{"compound": "WMoS4", "space_group": "P-3m1", "method": "PBE+D3(BJ)", "unit-cell parameter a [Å]": 3.151, "c-axis length [Å]": 24.20}
{"compound": "LiZn3", "space_group": "P63/mmc", "system": "Ag substituting for Zn, 8.33% Ag", "method": "r2SCAN", "unit-cell parameter a [Å]": 5.455, "c-axis length [Å]": 4.355, "mean distance between the dopant and its 12 nearest neighbours [Å]": 2.722, "relative variation of the volume per atom [%]": 1.810}